DFT results

Formula; Case; Method; Remark; Result
RhO(hfac) adsorbed on Rh(111); hfac: hexafluoroacetylacetonate; r2SCAN+rVV10//rev-vdW-DF2; "the same calculation in rev-vdW-DF2 missed its lab check; the slab's lower magnetic state isn't used"; formation energy (against Rh(s), H2O(g), CH4(g), HF(g) and H2(g)) 10.05 eV
Mo(CH3)Br3* on Mo(110); -; r2SCAN+rVV10//rev-vdW-DF2; "the same calculation in rev-vdW-DF2 missed its lab check; some starts fell apart, so it may be short-lived"; formation energy (against Mo(s), HBr(g), CH4(g) and H2(g)) -5.56 eV
cyclo[C(CH2CH3)CH2CH2CHCH] adsorbed on Al-terminated RuAl(100); -; r2SCAN+rVV10//rev-vdW-DF2; the same calculation in rev-vdW-DF2 missed its lab check; formation energy (against CH4(g) and H2(g)) 6.15 eV
V_O near the a-La2O3/a-HfO2 interface; 3.5 Å into the amorphous La2O3 from interface 2, at a site bonded to 4 La, Fermi level at the VBM of amorphous La2O3, against O2 molecules; r²SCAN; "one site in one model; not checked against measurements"; formation energy (charge +1) 3.30 eV
one extra H2O molecule (intact or dissociated into two OH groups) in amorphous In-Ga-Zn-O (In:Ga:Zn = 2:1:1); at a site beside a void where it rests at charge 0 as a whole molecule, with O bonded to Zn at 2.11 Å, Fermi level at the conduction band minimum, against water vapour; DD-PBE0; "a learned potential made the glass; not checked against measurements, and a related check on crystals missed; without dispersion; one site in one model"; formation energy (charge 0) -0.91 eV
cyclic C(CH2CH3)CH2CH2CHCH adsorbed on the Ni(111) surface; -; rev-vdW-DF2; this method missed its lab check; formation energy (against CH4(g) and H2(g)) 5.06 eV
CH3N(CH2)CHC(CH2)O adsorbed on Ni-terminated δ-Ni2Si(100) (axes b < a < c); -; optB88-vdW//rev-vdW-DF2; the same calculation in rev-vdW-DF2 missed its lab check; formation energy (against CH4(g), H2O(g), NH3(g) and H2(g)) 4.77 eV
surface-bound (CH3)3CN on (001)-oriented, Mo/N-terminated beta-phase Mo2N; -; RPBE//rev-vdW-DF2; the same calculation in rev-vdW-DF2 missed its lab check; formation energy (against CH4(g), NH3(g) and H2(g)) 3.39 eV